Computed values

We ran r2SCAN on a Ga atom (bonded to 4 O; to 5 O without the defect; 2.38 Å from the defect) at an O vacancy (charge +2; the missing O was bonded to 3 Ga; nearest metals Ga at 1.9 Å, Ga at 2.4 Å, Ga at 2.7 Å, Ga at 3.0 Å and Ga at 3.2 Å) in Ga$_2$O$_3$ in the amorphous phase (remark: such values missed their lab check; a learned potential made the glass) and found that its gallium-71 quadrupolar coupling C_Q is -13.8 MHz and its η$_Q$ is 0.73.

When a titanium-for-hafnium substitution next to a magnesium-for-hafnium substitution in o-hafnium(IV) oxide in Pca2$_1$ (in its lowest form at each charge) is calculated with DD-r2SCAN (remark: the pair may not be bound; not checked against measurements), the relaxation volume for q = -3, E$_F$ at the VBM is 3.5 Å^3 and the ΔV$_{rel}$ (q = -3, E$_F$ = E$_C$) is -1.9 Å^3.

We ran transition-state theory on RPBE with r2SCAN+rVV10's prefactor on a single W adatom on one layer of pseudomorphic Rh on Ir(111) (remark: not checked against measurements; the added element's arrangement is assumed) and found that its site-to-site jump frequency per path along the easiest direction at 25 °C is 4000 s⁻¹, its site-to-site jump frequency per path along the easiest direction at 100 °C is 240000 s⁻¹, its site-to-site jump frequency per path along the easiest direction at 250 °C is 2.6e+07 s⁻¹ and its site-to-site jump frequency per path along the easiest direction at 400 °C is 3.4e+08 s⁻¹.

We ran LAK on r2SCAN geometries on an In atom (bonded to 5 O; to 6 O without the defect; 2.27 Å from the defect) at an O vacancy (charge +2; the missing O was bonded to 3 In; nearest metals In at 2.3 Å, In at 2.5 Å, In at 3.0 Å, In at 3.6 Å and In at 3.7 Å) in amorphous In-Zn oxide (In:Zn = 5:1) (remark: such values missed their lab check, which had only other elements; a learned potential made the glass; includes a lasting rearrangement of the glass) and found that its ¹¹⁵In NQCC (C_Q) is 281 MHz.

When a monovacancy next to substitutional magnesium in carbon in Fd-3m (net spin 1 μB at charge +1 and 0 μB at charge 0) is calculated with r2SCAN (remark: the spin is unsure; may be a broken-symmetry spin state), the ΔQ (+1/0) is 0.29 amu^½ Å and the peak atomic displacement for the +1/0 charge-state pair is 0.03 angstrom.

We ran r2SCAN with HSE06 band edges on a tungsten-for-zinc substitution in sphalerite (zinc monosulfide) and found that its zero-phonon energy for electron capture at a centre of charge +2 is 1.79 eV, its relaxation energy for electron capture in charge state +2 is 0.26 eV, its ⟨ħω⟩ (e⁻ capture, initial q = +2) is 26 meV, its lower limit of the Huang-Rhys parameter for electron capture at q = +2 is 9.9, its classical electron capture barrier ΔE$_b$ (initial charge +2) is 2.30 eV and its spectral width of the emission at room temperature (e⁻ capture, initial q = +2) is 0.28 eV.

When the decomposition of surface-bound (CH$_3$)$_3$CNH$_2$ to surface-bound (CH$_3$)$_3$CNH and H on Mo(110) with 10.7 coadsorbed CO per nm² (1.12 nm² cell) is calculated with RPBE//rev-vdW-DF2, the energy barrier for the surface reaction from the adsorbed initial state is 3.48 eV and the transition-state level on the energy profile, with the gas-phase reactant as zero is 3.53 eV.

When an In atom (neighbours O at 2.10, 2.11, 2.15, 2.29 and 2.42 Å; H at 1.90 Å; nearest metal In at 3.15 Å; 1.9 Å from the defect) at an O vacancy holding two H (charge 0; as two H on metals; the missing O was bonded to 2 In and 2 Zn; nearest metals In at 2.2 Å, In at 2.2 Å, Zn at 2.4 Å, Zn at 3.1 Å and Zn at 3.1 Å) in amorphous In-Ga-Zn-O (In:Ga:Zn = 2:1:3) is calculated with r2SCAN (remark: such values missed their lab check, which had only other elements; a learned potential made the glass; the sign means little, as η is near 1), the ¹¹⁵In NQCC (C_Q) is -138 MHz and the η$_Q$ is 0.99.

When the band of the wag of NH2 bonded to Hf and Si (one mode per cell) at the reacting site after the step N-Hf(NH2)(NMe2)2* + NH3 → N-Hf(NH2)2(NMe2)* + HNMe2 (earlier: Hf(NMe2)4 binds at N-H and loses NMe2 as HNMe2, then NH3 replaces the grafted group's NMe2 with NH2, releasing HNMe2) on β-Si$_3$N$_4$(0001) surface terminated with 6.0 NH$_2$ and 6.0 NH per nm² (1.5 nm² cell) is calculated with r2SCAN+rVV10 (remark: not checked against measurements; the product may have lower forms), the I$_{IR}$ per cell (E ⊥ surface) is 21 km/mol.

We ran r2SCAN on r2SCAN+rVV10 geometries on a surface Cu atom (bonded to 8 Cu, and to B and Cl of the adsorbate; 0.1 Å above the adsorbate-free surface's top heavy atom; one of 2 alike) beside intact adsorbed BCl3 on bare Cu(100) slab (coverage 0.99 per nm²) and found that its net Bader charge of the copper atom in the ground state is 0.11 e and its Cu Bader charge (core-hole state, incl. hole charge) is 0.60 e.

When the reaction in water with H$_2$O and Mo(O)$_2$(OH)(NHMo(O)$_2$(OH)) as reactants and Mo(O)$_2$(OH)(NH$_2$) and Mo(O)$_2$(OH)$_2$ as products (undissociated molecules at 1 mol/L in pure water, no explicit solvent) is calculated with ωB97M-V/C-PCM//B3LYP-D4 (remark: checked against only a few measurements), the Gibbs free energy of reaction at 25 °C is -64.5 kJ mol⁻¹.

We ran TASK on r2SCAN geometries on Si$_3$Ge (P-4m2) with a substitutional Tl concentration of 7.5×10²⁰/cm³ (2.08% of Si lattice sites) (ordered alloy, periodic array of neutral dopants, site beside 2 Si and 2 Ge, at the undoped r2SCAN lattice, site symmetry mm2, no spin-orbit coupling) (remark: not checked against measurements; another form is close in energy, and other methods may prefer it) and found that its shift of the lowest VBM sublevel (doped − undoped) is -0.832 eV, its spectral weight of the lowest sublevel of the split valence band edge is 7 %, its doping-induced shift of the second-lowest sublevel of the split valence band edge is 0.161 eV, its spectral weight (SW) of the second lowest of the levels split from the top of the valence band is 45 %, its doping shift of the third-lowest level of the split valence-band edge is 0.242 eV and its spectral weight of the third-lowest split valence-band-edge level is 42 %.

When a zinc vacancy next to a sulfur-for-oxygen substitution in B4 zinc monoxide (charge 0, Cs symmetry) is calculated with RPBE at r2SCAN's lattice, the S–O bond length at the defect is 1.769 angstrom.

We ran r2SCAN on H_O-doped cubic SrTiO$_3$ (Pm-3m) at 4.17% O-site occupancy (2.1×10^21 cm^-3) (periodic array of neutral dopants, at the undoped r2SCAN lattice, no spin-orbit coupling) (remark: not checked against measurements) and found that its penetration of the Fermi level into the conduction band of the impurity-free host with as many electrons in a uniform positive background is 0.227 eV.

When a bilayer of GaSe-type Ga2SSe (S-Ga-Ga-Se from the bottom) on GaS in AbbA CbbC stacking (sites lettered from the bottom, anions in capitals, strained to a common lattice) is calculated with rev-vdW-DF2 (remark: not checked against measurements), the valence band maximum with respect to the top-surface vacuum level is -5.825 eV and the CBM vs. vacuum (top surface) is -4.008 eV.

We ran HISS on an O vacancy with added H and F near the interface of Si4O5N2 on Si(001) (0.3 Å into the amorphous Si4O5N2 from interface 1) (remark: one site in one model; one charge is only metastable; its depth differs with its charge; the same calculation in HSE06 missed its lab check) and found that its Fermi energy relative to the Si VBM at which charge states +2 and +1 are equally stable is -0.21 eV, its Fermi energy relative to the Si VBM at which charge states +2 and 0 are equally stable is -0.66 eV and its Fermi energy relative to the Si VBM at which charge states +1 and 0 are equally stable is -1.11 eV.

When the reaction Si-O + H2S → Si-SH + H-O of one molecule with one Si-O bond in Si$_2$N$_2$O glass (mean over 3 typical bonds) is calculated with rev-vdW-DF2 on r2SCAN+rVV10 geometries (remark: barely checked against measurements; a learned potential made the glass; probably about 0.2 eV too low, to judge by coupled cluster on molecules; at some sites the attacked bond doesn't fully break; at some sites a higher saddle may lie on the way), the reaction barrier measured from the free molecule and the empty glass is 3.54 eV.

We ran TASK on N_O defect near the interface between amorphous Al$_2$O$_3$ and the amorphous InGaZnO$_4$ beneath it (1.4 Å into the amorphous Al2O3 from interface 2, at a site bonded to 3 Al) (remark: one site in one model; shallow levels aren't counted; includes a wider rearrangement of the stack; a more oxidized form may be more stable; a charge that is stable in HSE06 wasn't tried in r2SCAN) and found that its stable defect charge at E$_F$ − E$_V$ = 0, with E$_V$ that of a-InGaZnO$_4$ is 5 e and its q at E$_F$ = E$_{CBM}$ of amorphous InGaZnO$_4$ is -1 e.

We ran PBE0-D3(BJ)//ωB97X-D3(BJ) on the gas-phase protolysis MnCp2 + HCOOH → Mn(HCOO)Cp + CpH (remark: the same calculation in ωB97M-V missed its lab check on activation energies; a ground state's spin is unsure) and found that its activation enthalpy at 298 K (from separated reactants, sextet path) is -19.6 kJ/mol.

We ran r2SCAN on an O atom (bonded to 1 Ga and 2 Zn; 3.15 Å from the defect) at an O vacancy (charge +2; the missing O was bonded to 2 Ga and 1 Zn; nearest metals Zn at 2.6 Å, Zn at 3.0 Å, Ga at 3.1 Å, Ga at 3.2 Å and Ga at 3.6 Å) in amorphous Ga-Zn oxide (Ga:Zn = 2:1) (remark: not checked against measurements; a learned potential made the glass; without the cell's charged background, about 0.2 eV higher per unit of positive charge; with the core hole its sign may differ) and found that its initial-state ΔBE(O 1s) vs. the O mean in the defect-free film is -0.18 eV and its initial-state chemical shift of the O 1s XPS binding energy from the same atom's defect-free value is 0.25 eV.

We ran PBEsol on HSE06 geometries on a zinc-for-indium substitution next to an aluminum-for-indium substitution in bixbyite diindium trioxide (charge 0, spin 1/2, on the In site with 6 O at a mean 2.18 Å and the In site with 6 O at a mean 2.19 Å, about C1 symmetry, nucleus: Zn with 4 O at 2.01 to 2.14 Å, part of the defect, 2.65 Å from the atom with the most spin) (remark: a lower, rearranged state exists) and found that its zinc-67 nuclear quadrupole coupling constant (NQCC) is -20.7 MHz and its spin density integrated over the atom's Voronoi cell is 0.014 electrons.

We ran r2SCAN+rVV10 on the band of the Si-H stretch of SiH bonded to three Si (2 modes per cell) at the reacting site after the step SiH2Cl* → SiH* + HCl(g) (at two bonded surface atoms (Si-SiH2Cl and Si-H)) on Si(110) covered with hydrogen except at the reacting site (1.3 nm² cell) (remark: not checked against measurements; the product may have lower forms) and found that its I$_{IR}$ per cell (E ⊥ surface) is 11 km/mol.

We ran HSE06 on r2SCAN geometries on an Sn atom dissolved interstitially in amorphous Ta$_3$N$_5$ (charge +2, Fermi level at mid-gap, mean over cells' lowest sites) (remark: not checked against measurements; a learned potential made the glass) and found that its solution energy relative to a free Sn atom is -3.97 eV.

We ran r2SCAN on an O atom (bonded to 3 Ga at 1.81 to 1.95 Å) in amorphous In-Ga-Zn oxide (In:Ga:Zn = 1:4:1) (defect-free, quenched sample 8) (remark: such values missed their lab check; a learned potential made the glass) and found that its ¹⁷O quadrupole coupling constant (C_Q) is 4.89 MHz and its η$_Q$ is 0.79.